First-principles data

Crystal & Symmetry & System & Method & Result \\
\hline
C & Fd-3m & Zn on C's site & the study of a defect (r²SCAN, against HSE06's band edges) & defect formation energy at mid-gap under the most favorable growth conditions 9.51 eV \\
tetragonal MgCd$_{2}$ZnSe$_{4}$ & I$\bar{4}$ & Li$_{\mathrm{Zn}}$ center & the study of a defect (r²SCAN+rVV10, against HSE06's band edges) & defect formation energy at mid-gap under the most favorable growth conditions 0.32 eV; formation energy of the defect on its preferred site (Fermi level at midgap, most favourable chemical potentials) 0.32 eV \\
SiSeS & P21/c & P on Si's site & the study of a defect (r²SCAN+rVV10, against HSE06's band edges) & defect formation energy at mid-gap under the most favorable growth conditions 1.02 eV \\
15R-ZnS & - & Ag$_{\mathrm{Zn}}$ center & the study of a defect (r²SCAN, against HSE06's band edges, with one trapped carrier's self-interaction removed) & defect formation energy at mid-gap under the most favorable growth conditions 0.18 eV \\
Al7BN8 & Cm & interstitial O & the study of a defect (r²SCAN, against HSE06's band edges) & defect formation energy at mid-gap under the most favorable growth conditions 2.48 eV; midgap interstitial formation energy E$_{form}$ relative to the elemental phase -1.55 eV \\
La3Ga5O12 & Ia-3d & F on O's site & the study of a defect (r²SCAN, against HSE06's band edges, with one trapped carrier's self-interaction removed) & defect formation energy at mid-gap under the most favorable growth conditions -0.14 eV; formation energy of the defect on its preferred site (Fermi level at midgap, most favourable chemical potentials) -0.14 eV \\
tetragonal Al$_{2}$SiTe & I$\bar{4}$2d & Sb$_{\mathrm{Te}}$ center & the study of a defect (r²SCAN, against HSE06's band edges) & defect formation energy at mid-gap under the most favorable growth conditions 0.47 eV \\
triclinic AgZn$_{3}$InS$_{5}$ & P1 & H$_{\mathrm{i}}$ center & the study of a defect (r²SCAN, against HSE06's band edges) & defect formation energy at mid-gap under the most favorable growth conditions 1.20 eV \\
orthorhombic ordered In$_{0.5}$Al$_{0.5}$N & Pmc2$_{1}$ & Cu$_{\mathrm{In}}$ center & the study of a defect (r²SCAN, against HSE06's band edges) & defect formation energy at mid-gap under the most favorable growth conditions 3.36 eV \\
rhombohedral Y$_{3}$IrO$_{6}$ & R$\bar{3}$ & Mg$_{\mathrm{Ir}}$ center & the study of a defect (r²SCAN, against HSE06's band edges, with one trapped carrier's self-interaction removed) & defect formation energy at mid-gap under the most favorable growth conditions -1.94 eV \\
CuAu-ordered In$_{0.5}$Ga$_{0.5}$Sb & P$\bar{4}$m2 & S$_{\mathrm{i}}$ center & the study of a defect (r²SCAN+rVV10, against HSE06's band edges) & defect formation energy at mid-gap under the most favorable growth conditions 1.92 eV; midgap interstitial formation energy E$_{form}$ relative to the elemental phase 0.78 eV \\
tetragonal Al$_{4}$C$_{2}$SeS & I$\bar{4}$ & P$_{\mathrm{Se}}$ center & the study of a defect (r²SCAN, against HSE06's band edges) & defect formation energy at mid-gap under the most favorable growth conditions 1.33 eV; formation energy of the defect on its preferred site (Fermi level at midgap, most favourable chemical potentials) 1.33 eV \\
Sc2Te3 & Fddd & interstitial Al & the study of a defect (r²SCAN+rVV10, against HSE06's band edges) & defect formation energy at mid-gap under the most favorable growth conditions 0.93 eV; midgap interstitial formation energy E$_{form}$ relative to the elemental phase 0.93 eV \\
monoclinic BaBi$_{2}$O$_{4}$ & C2/m & Mg$_{\mathrm{i}}$ center & the study of a defect (r²SCAN+rVV10, against HSE06's band edges) & defect formation energy at mid-gap under the most favorable growth conditions 0.97 eV; midgap interstitial formation energy E$_{form}$ relative to the elemental phase -2.79 eV \\
cubic Ca$_{6}$HfO$_{8}$ & Fm$\bar{3}$m & Zr$_{\mathrm{Ca}}$ center & the study of a defect (r²SCAN, against HSE06's band edges) & defect formation energy at mid-gap under the most favorable growth conditions -1.74 eV \\
orthorhombic MgSnAsP & I2$_{1}$2$_{1}$2$_{1}$ & Si$_{\mathrm{As}}$ center & the study of a defect (r²SCAN+rVV10, against HSE06's band edges) & defect formation energy at mid-gap under the most favorable growth conditions 2.29 eV \\
monoclinic Cu$_{2}$ZnGeTeS$_{3}$ & Cm & Os$_{\mathrm{Cu}}$ center & the study of a defect (r²SCAN, against HSE06's band edges) & defect formation energy at mid-gap under the most favorable growth conditions 3.03 eV \\
orthorhombic CaTi$_{2}$O$_{5}$ & Pmmn & Bi$_{\mathrm{Ti}}$ center & the study of a defect (r²SCAN, against HSE06's band edges) & defect formation energy at mid-gap under the most favorable growth conditions 2.22 eV; formation energy of the defect on its preferred site (Fermi level at midgap, most favourable chemical potentials) 2.22 eV \\
cubic ordered Mg$_{0.75}$Hg$_{0.25}$Te & P$\bar{4}$3m & Fe$_{\mathrm{i}}$ center & the study of a defect (r²SCAN+rVV10, against HSE06's band edges) & defect formation energy at mid-gap under the most favorable growth conditions 1.47 eV; midgap interstitial formation energy E$_{form}$ relative to the elemental phase 1.47 eV \\
monoclinic Ga$_{3}$AsTe$_{2}$Se & Cm & Ge$_{\mathrm{As}}$ center & the study of a defect (r²SCAN+rVV10, against HSE06's band edges) & defect formation energy at mid-gap under the most favorable growth conditions 0.60 eV \\
monoclinic Cu$_{2}$ZnSiSe$_{2}$S$_{2}$ & C2 & Au$_{\mathrm{Cu}}$ center & the study of a defect (r²SCAN, against HSE06's band edges) & defect formation energy at mid-gap under the most favorable growth conditions 1.17 eV \\
monoclinic Ga$_{2}$Te$_{3}$ & Cc & P$_{\mathrm{Te}}$ center & the study of a defect (r²SCAN+rVV10, against HSE06's band edges) & defect formation energy at mid-gap under the most favorable growth conditions 0.42 eV; formation energy of the defect on its preferred site (Fermi level at midgap, most favourable chemical potentials) 0.42 eV \\
rhombohedral ordered Mg$_{0.8}$Zn$_{0.2}$Se & R3m & Bi$_{\mathrm{Se}}$ center & the study of a defect (r²SCAN+rVV10, against HSE06's band edges) & defect formation energy at mid-gap under the most favorable growth conditions 2.33 eV \\
monoclinic BeSnAsP & Cc & Si$_{\mathrm{P}}$ center & the study of a defect (r²SCAN, against HSE06's band edges) & defect formation energy at mid-gap under the most favorable growth conditions 1.69 eV \\